{"compound": "In₂MgY₃", "space_group": "P3̄m1", "method": "DFT (r2SCAN)", "hyperbolic window width ΔE [eV]": 0.00, "chroma C*": 3, "L* value": 81, "redness (a*)": 1, "b* value": 2, "minimum principal-axis plasma energy ħω_p,min [eV]": 1.87}